Simulation summary

Compound, Case, Functional, Remark, Result
a bilayer of WSSe (S-W-Se from the bottom) on WSSe (Se-W-S from the bottom) sliding from AbA BcB to AbA CaC stacking, "at +4% biaxial strain, sites lettered from the bottom, anions in capitals", r2SCAN+rVV10, not checked against measurements, "lattice constant (fixed at the monolayer value under this strain) 3.366 Å; absolute electrostatic potential step across an isolated WSSe layer on this lattice 0.675 V; change in the vacuum-to-vacuum electric potential difference, top minus bottom 148.8 mV; 2D ferroelectric polarization (half the magnitude of the out-of-plane dipole change per area on switching) 0.659 pC/m; interlayer E_bind 20.68 meV Å⁻²; sliding energy barrier 17.41 meV per unit cell"
bilayer of MoSiGeN4 (N-Si-N-Mo-N-Ge-N from the bottom) on MoSiGeN4 (N-Ge-N-Mo-N-Si-N from the bottom) sliding from AbBcBbA BcCaCcB to AbBcBbA CaAbAaC stacking, "stacking sequence read from the bottom up, capital letters denote anions", DFT-LDA, not checked against measurements, "in-plane lattice constant held at the single-layer value 2.927 Å; change in the vacuum-to-vacuum electric potential difference, top minus bottom -340.4 mV; 2D ferroelectric polarization (half the magnitude of the out-of-plane dipole change per area on switching) 1.507 pC/m; sliding energy barrier 11.63 meV per unit cell; interlayer sliding barrier per unit area 1.568 meV Å⁻²; ideal interlayer shear strength 466 MPa"
PtSSe (Se-Pt-S from the bottom) on HfS2 bilayer sliding from AbC AcB to AbC BaC stacking, "stacking written from the bottom layer up, anion sites capitalized, lattice mismatch fully accommodated by strain", r2SCAN+rVV10, not checked against measurements, "unit cell length a 3.617 Å; in-plane strain ε_xx = ε_yy of the HfS2 layer -0.29 %; biaxial mismatch strain in the PtSSe (Se-Pt-S from the bottom) layer 0.28 %; absolute electrostatic potential step across an isolated PtSSe layer on this lattice 0.737 V; change in the vacuum-to-vacuum electric potential difference, top minus bottom -92.7 mV; 2D ferroelectric polarization (half the magnitude of the out-of-plane dipole change per area on switching) 0.410 pC/m"
"MoSSe/MoSSe bilayer whose lower layer has its Se side up and upper layer its Se side down (S-Mo-Se then Se-Mo-S from the bottom), sliding from AbA BcB to AbA CaC", "biaxially strained by +4%, stacking written from the bottom layer up, anion sites capitalized", rev-vdW-DF2, not checked against measurements, "lattice constant (fixed at the monolayer value under this strain) 3.357 Å; change in the vacuum-to-vacuum electric potential difference, top minus bottom 111.7 mV; 2D ferroelectric polarization (half the magnitude of the out-of-plane dipole change per area on switching) 0.494 pC/m; monolayer 2D elastic constant C11 93.6 N/m; monolayer 2D elastic constant C12 22.1 N/m"